First-principles data

Q: What does GGA-PBEsol give for substitutional Ge on the P site (Ge_P) in B3 AlP (q = -1)?
A: The d(Ge–Al) for the 4 closest Al atoms is 2.39 Å and the radial force constant kr between Ge and each of its 4 nearest Al neighbours is 7.8 eV/Å².